Calculated properties

o-HfO2 in #29, substitutional N on the O site, O site in a shell of 4 Hf, mean radius 2.18 Å, charge states 0 and -1 with net moments of 1 μB and 0 μB respectively, the 0 state being metastable
functional: HISS
mass-weighted displacement ΔQ between the charge states (0/-1): 3.34 amu^½ Å
largest displacement of an atom between the charge states (0/-1): 0.13 Å

interstitial Ga near the interface of amorphous Al2O3 on amorphous InGa3Zn2O8, 1.8 Å into the amorphous InGa3Zn2O8 from interface 1, bonded to 4 O at charge +3, bonded to 3 O + 1 Zn at charge +1
functional: HISS
remark: one site in one model; one charge is only metastable; the glass itself may hold the carrier; includes a wider rearrangement of the stack; not converged with the cell's size; an unsure charge correction; its depth differs with its charge; the same calculation in HSE06 missed its lab check
transition level above valence band of amorphous InGa3Zn2O8 (+3/+2): 4.23 eV

amorphous InZnO_x (In/Zn = 2/1), In atom (bonded to 5 O; 3.96 Å from the defect) at interstitial H (charge +1; as a hydroxyl; nearest metals Zn at 2.4 Å, In at 2.6 Å, In at 2.8 Å, In at 2.8 Å and In at 3.4 Å)
functional: LAK on r²SCAN geometries
remark: such values missed their lab check, which had only other elements; a learned potential made the glass; includes a lasting rearrangement of the glass
quadrupole coupling C_Q of ¹¹⁵In: 176 MHz

clean (110) surface of tantalum, Si atom (in C6H18N3Si; bonded to 3 N, and to Ta of the surface) of reacted SiH(NMe2)3 (split into C6H18N3Si (on Ta) and H (on Ta)), adsorption density 0.81 nm⁻²
functional: RPBE ΔSCF on r²SCAN+rVV10 geometries
remark: not checked against measurements; other products may be lower
core-level Si 2p3/2 binding-energy shift (relative to Si bonded to H and 3 N in gaseous SiH(NMe2)3, after adding the adsorbate-free surface's work function): -0.73 eV